Simulation summary

Compound	Symmetry	Case	Method	Remark	Result	observed
ordered Mg0.125Zn0.875O	Amm2	neutral Mg antisite on the Zn site (site 3 of 4), 32-atom supercell, elemental reference states	GGA-PBEsol	-	formation energy E_f -2.37 eV	-
NaLaO2	R-3m	Zn substitutional on Na, substituted fraction x = 1/7	GGA-PBEsol	doubtful: the result may have an error that comes from the set-up or the analysis	mean distance between the dopant and its 6 nearest neighbours 2.645 Å	-
AsPTe3	C2/m	-	HSE06@PBE	-	theoretical smallest direct gap 0.846 eV	-
PbSiC2	P-4m2	neutral Si vacancy, 32-atom cell, from the pure elements	MACE-MPA-0 (machine-learned potential)	-	formation energy E_f 6.41 eV	-
LiGaO2	P4_12_12	-	DFT-LDA	doubtful: it includes the strain energy of another functional's geometry	E_form -2.20 eV atom⁻¹	-
B2 CoFe	Pm-3m	(110) surface, 15.8 Å film	GGA-PBEsol	-	total magnetic moment per atom 2.23 μB per atom	-
Zn3CdS2SeTe	Cm	-	GGA-PBEsol	-	atomic volume 23.4 Å³/atom	-
Al	-	neutral interstitial Al, 36-atom supercell, elemental reference states	AM05	doubtful: it includes the strain energy of another functional's geometry	formation energy E_f 3.24 eV	-
NaCl	-	(110) facet, 8.0 Å thick film	PBE+D3	-	EA 2.05 eV	NaCl (Fm-3m): electron affinity = 0.5 eV
WAsBr	-	P substitutional on As in a sheet, biaxial ε_∥ = +2%, doping level 1 in 12	vdW-DF-cx	doubtful: it includes the strain energy of another functional's geometry	substitution energy E_sub -0.24 eV	-
Ga2AlSbAs2	Cm	-	HSE06@PBE	-	theoretical bandgap 0.92 eV	-
rock-salt CaS	Fm-3m	(001) facet, 8.5 Å thick film	PW91	-	EA 2.32 eV	-
L10 NiZn	P4/mmm	(110) surface, 11.5 Å film	GGA-PBEsol	-	mean density of states in a window of roughly ±0.2 eV centred on E_F 0.415 states/eV per atom	-
Ni3S4	I41/amd	-	DFT-LDA	-	mean density of states in a window of roughly ±0.4 eV centred on E_F 0.637 states/eV per atom	-
Si7C	Cm	-	GFN1-xTB (tight binding)	-	mean density of states in a window of roughly ±0.4 eV centred on E_F 0.161 states/eV per atom	-
chalcopyrite ZnGeP2	-	neutral Ge antisite on the P site, 32 atoms per supercell	GGA-PBE	doubtful	total magnetic moment per cell 0.186 μ_B; largest local spin magnetic moment μ_spin 0.023 μ_B	-